Compound & Theory & Relative energy (starting structure = 0) [eV] \\
\hline
Si: silicon with 1 O and 3 H added, in charge state −1, structure b7bb46 & r²SCAN & -1.99 \\